Simulation summary

Within r2SCAN, harmonic, ScSbO4 (Cmmm) is found to have a lowest Γ-point optical phonon frequency (r2SCAN, negative if imaginary) of 125 cm⁻¹, a frequency of the top phonon branch at Γ at the r2SCAN level, ignoring LO-TO splitting of 772 cm⁻¹, a minimum r2SCAN phonon frequency at cell-doubling zone-boundary points (negative if imaginary) of 85 cm⁻¹, a phonon ω_min (r2SCAN, negative if imaginary, else 0) of 0 cm⁻¹, a highest phonon frequency calculated with r2SCAN of 837 cm⁻¹ and a r²SCAN mean phonon frequency of 395 cm⁻¹. Within DFT-r2SCAN, LaNb3O6 (P6322) is found to have a modulus of rigidity of 92 GPa and a Young's modulus (Y) of 232 GPa. Within DFT-r2SCAN, Ca6Sn2NF (Fm-3m) is found to have a lattice thermal conductivity κa at 300 K from r2SCAN BTE calculations of 3.48 W/m·K, a κ_lat,b (300 K, BTE, r2SCAN) of 3.48 W/m·K, a lattice thermal conductivity along the c axis at 300 K (BTE, r2SCAN) of 3.48 W/m·K, a MFP below which phonons contribute 50% of κ_lat at 300 K (r²SCAN, BTE) of 18.7 nm, a mean κ_lat at 300 K with no phonon–isotope scattering (r2SCAN phonon BTE) of 3.54 W/m·K and a τ_4ph⁻¹/τ_tot⁻¹ for heat-carrying modes (r2SCAN-BTE, T = 300 K) of 15.6 %. BiSbSe3 (P2/m) was studied in r2SCAN+rVV10, where its D_calc equals 6.68 g cm⁻³ and its atomisation energy per atom equals 3.03 eV/atom.